First-principles data

Within HSE06, MoRuRhSi (space group I4/mmm) is found to have an average volume per atom of 13.2 Å3/atom.